DFT results

Compound & Space group & Method & Result \\
\hline
Ca$_{2}$Pt$_{8}$Si & Amm2 & r²SCAN & Pt 5d PDOS per atom integrated over occupied states 9.1; occupied Pt 5d band centre relative to E$_{F}$ -3.19 eV; Si 3p PDOS per atom integrated over occupied states 2.8; occupied Si 3p band centre relative to E$_{F}$ -4.30 eV \\
Cr2SiO4 & Fddd & r2SCAN+U & Cr 3d PDOS per atom integrated over occupied states 4.4; centroid of the occupied Cr 3d PDOS (E$_{VBM}$ = 0) -1.35 eV; Si 3p PDOS per atom integrated over occupied states 0.9; centroid of the occupied Si 3p PDOS (E$_{VBM}$ = 0) -6.21 eV; O 2p PDOS per atom integrated over occupied states 5.1; centroid of the occupied O 2p PDOS (E$_{VBM}$ = 0) -4.73 eV \\
C22H24N4O10 & P-1 & r2SCAN+rVV10 & N 2p PDOS per atom integrated over occupied states 3.0; centroid of the occupied N 2p PDOS (E$_{VBM}$ = 0) -4.19 eV \\
CrRh2Pd & P4/mmm, no. 123 & r²SCAN & Cr 3d PDOS per atom integrated over occupied states 4.9; occupied Cr 3d band centre relative to E$_{F}$ -2.18 eV; Rh 4d PDOS per atom integrated over occupied states 8.3; occupied Rh 4d band centre relative to E$_{F}$ -2.72 eV; Pd 4d PDOS per atom integrated over occupied states 9.3; occupied Pd 4d band centre relative to E$_{F}$ -2.97 eV \\
Np2Mo3Si4 & P21/c & r²SCAN & Np 6d PDOS per atom integrated over occupied states 2.8; occupied Np 6d band centre relative to E$_{F}$ -3.25 eV; Np 5f PDOS per atom integrated over occupied states 4.0; occupied Np 5f band centre relative to E$_{F}$ -0.93 eV; Mo 4d PDOS per atom integrated over occupied states 5.3; occupied Mo 4d band centre relative to E$_{F}$ -2.50 eV \\
Au$_{3}$Ga$_{4}$La$_{2}$Zn & P$\bar{4}$m2 & r²SCAN & Zn 3d PDOS per atom integrated over occupied states 9.9; occupied Zn 3d band centre relative to E$_{F}$ -7.40 eV; Ga 4s PDOS per atom integrated over occupied states 1.3; occupied Ga 4s band centre relative to E$_{F}$ -6.49 eV; Ga 4p PDOS per atom integrated over occupied states 2.4; occupied Ga 4p band centre relative to E$_{F}$ -2.88 eV \\
Mg$_{3}$Ni & Pnma & r²SCAN & Ni 3d PDOS per atom integrated over occupied states 9.2; occupied Ni 3d band centre relative to E$_{F}$ -1.50 eV \\
Ac$_{3}$K$_{4}$O$_{8}$Y & R$\bar{3}$m & r²SCAN & K 3p PDOS per atom integrated over occupied states 5.9; centroid of the occupied K 3p PDOS (E$_{VBM}$ = 0) -12.77 eV; Y 4d PDOS per atom integrated over occupied states 1.2; centroid of the occupied Y 4d PDOS (E$_{VBM}$ = 0) -1.57 eV; Ac 6d PDOS per atom integrated over occupied states 1.2; centroid of the occupied Ac 6d PDOS (E$_{VBM}$ = 0) -1.67 eV \\
Li3CeU2S6 & C2/m & r²SCAN & Ce 5d PDOS per atom integrated over occupied states 1.8; Ce 4f PDOS per atom integrated over occupied states 1.2; occupied Ce 4f band centre relative to E$_{F}$ -0.63 eV; U 6d PDOS per atom integrated over occupied states 2.1; U 5f PDOS per atom integrated over occupied states 3.1; occupied U 5f band centre relative to E$_{F}$ -0.79 eV \\
MnNiSb$_{2}$ & P$\bar{3}$m1 & r²SCAN & Sb 5p PDOS per atom integrated over occupied states 3.6; occupied Sb 5p band centre relative to E$_{F}$ -3.76 eV \\
CrMn$_{2}$O$_{6}$Ta & R3 & r2SCAN+U & Mn 3d PDOS per atom integrated over occupied states 5.2; centroid of the occupied Mn 3d PDOS (E$_{VBM}$ = 0) -2.29 eV; Cr 3d PDOS per atom integrated over occupied states 4.1; centroid of the occupied Cr 3d PDOS (E$_{VBM}$ = 0) -2.42 eV; Ta 5d PDOS per atom integrated over occupied states 2.4; centroid of the occupied Ta 5d PDOS (E$_{VBM}$ = 0) -5.02 eV \\
chalcocyanite (CuO$_{4}$S) & - & r²SCAN & Cu 3d PDOS per atom integrated over occupied states 9.2; centroid of the occupied Cu 3d PDOS (E$_{VBM}$ = 0) -2.01 eV; S 3p PDOS per atom integrated over occupied states 1.2; centroid of the occupied S 3p PDOS (E$_{VBM}$ = 0) -7.10 eV; O 2p PDOS per atom integrated over occupied states 4.9; centroid of the occupied O 2p PDOS (E$_{VBM}$ = 0) -3.95 eV \\
cubic perovskite F$_{3}$NiRb & - & r2SCAN+U & Rb 4p PDOS per atom integrated over occupied states 6.0; centroid of the occupied Rb 4p PDOS (E$_{VBM}$ = 0) -7.17 eV; Ni 3d PDOS per atom integrated over occupied states 8.1; centroid of the occupied Ni 3d PDOS (E$_{VBM}$ = 0) -1.50 eV; F 2p PDOS per atom integrated over occupied states 5.8; centroid of the occupied F 2p PDOS (E$_{VBM}$ = 0) -2.15 eV \\
Ge$_{2}$Ni$_{2}$ScSi & I4/mmm & r²SCAN & Ge 4p PDOS per atom integrated over occupied states 2.8; occupied Ge 4p band centre relative to E$_{F}$ -4.20 eV; Si 3p PDOS per atom integrated over occupied states 3.2; occupied Si 3p band centre relative to E$_{F}$ -3.61 eV \\
C$_{14}$H$_{30}$N$_{2}$O$_{14}$ & P$\bar{1}$ & r2SCAN+rVV10 & N 2p PDOS per atom integrated over occupied states 3.3; centroid of the occupied N 2p PDOS (E$_{VBM}$ = 0) -6.98 eV \\
SSn & P4/m & r2SCAN+rVV10 & Sn 5s PDOS per atom integrated over occupied states 1.8; centroid of the occupied Sn 5s PDOS (E$_{VBM}$ = 0) -5.75 eV; Sn 5p PDOS per atom integrated over occupied states 1.8; S 3p PDOS per atom integrated over occupied states 4.6; centroid of the occupied S 3p PDOS (E$_{VBM}$ = 0) -3.07 eV \\
Au$_{6}$InPt & Amm2 & r²SCAN & In 5p PDOS per atom integrated over occupied states 2.4; occupied In 5p band centre relative to E$_{F}$ -4.48 eV \\
YRuRhSn & F-43m & r²SCAN & Y 4d PDOS per atom integrated over occupied states 2.2; occupied Y 4d band centre relative to E$_{F}$ -2.99 eV; Ru 4d PDOS per atom integrated over occupied states 7.6; occupied Ru 4d band centre relative to E$_{F}$ -2.07 eV; Rh 4d PDOS per atom integrated over occupied states 8.4; occupied Rh 4d band centre relative to E$_{F}$ -2.82 eV \\
F$_{6}$PuTi & P$\bar{1}$ & r2SCAN+U & Pu 6d PDOS per atom integrated over occupied states 0.8; centroid of the occupied Pu 6d PDOS (E$_{VBM}$ = 0) -6.34 eV; Pu 5f PDOS per atom integrated over occupied states 5.2; centroid of the occupied Pu 5f PDOS (E$_{VBM}$ = 0) -0.82 eV; Ti 3d PDOS per atom integrated over occupied states 1.9; centroid of the occupied Ti 3d PDOS (E$_{VBM}$ = 0) -3.65 eV \\
Al$_{2}$PtYZn & I4mm & r²SCAN & Y 4d PDOS per atom integrated over occupied states 2.1; occupied Y 4d band centre relative to E$_{F}$ -2.30 eV; Pt 5d PDOS per atom integrated over occupied states 9.1; occupied Pt 5d band centre relative to E$_{F}$ -3.97 eV; Zn 3d PDOS per atom integrated over occupied states 9.9; occupied Zn 3d band centre relative to E$_{F}$ -7.52 eV \\
HfNi$_{6}$Sn & P4/mmm & r²SCAN & Sn 5p PDOS per atom integrated over occupied states 3.0; occupied Sn 5p band centre relative to E$_{F}$ -4.64 eV \\
C$_{6}$H$_{2}$CaO$_{4}$S & Pbcm & r2SCAN+rVV10 & H 1s PDOS per atom integrated over occupied states 0.7; centroid of the occupied H 1s PDOS (E$_{VBM}$ = 0) -5.80 eV; C 2p PDOS per atom integrated over occupied states 2.4; centroid of the occupied C 2p PDOS (E$_{VBM}$ = 0) -4.80 eV; O 2p PDOS per atom integrated over occupied states 4.8; centroid of the occupied O 2p PDOS (E$_{VBM}$ = 0) -3.18 eV \\
Au$_{3}$Bi$_{4}$Ce$_{3}$ & I$\bar{4}$3d & r2SCAN+rVV10 & Bi 6s PDOS per atom integrated over occupied states 1.7; centroid of the occupied Bi 6s PDOS (E$_{VBM}$ = 0) -10.89 eV; Bi 6p PDOS per atom integrated over occupied states 3.6; centroid of the occupied Bi 6p PDOS (E$_{VBM}$ = 0) -2.42 eV \\
scheelite-type AgTcO4 & I41/a & r²SCAN & Ag 4d PDOS per atom integrated over occupied states 9.8; centroid of the occupied Ag 4d PDOS (E$_{VBM}$ = 0) -0.97 eV; Tc 4d PDOS per atom integrated over occupied states 4.2; centroid of the occupied Tc 4d PDOS (E$_{VBM}$ = 0) -5.44 eV; O 2p PDOS per atom integrated over occupied states 4.7; centroid of the occupied O 2p PDOS (E$_{VBM}$ = 0) -3.26 eV \\